Simulation summary

Crystal, System, Functional, Remark, ⁷¹Ga quadrupole coupling constant (C_Q) [MHz]
"In-Ga-Zn oxide (amorphous, 2:1:1 metal atomic ratio)", "Ga atom (bonded to 5 O; 3.26 Å from the defect) at interstitial H (charge -1; as a hydroxyl; nearest metals In at 2.5 Å, In at 2.7 Å, Zn at 2.8 Å, Zn at 2.8 Å and In at 2.9 Å)", HSE06 on r²SCAN geometries, "such values missed their lab check; a learned potential made the glass; the structure isn't a minimum in HSE06; metals trap two of the electrons, and in HSE06 such forms are almost never as stable as charge +1; includes a lasting rearrangement of the glass", 15.2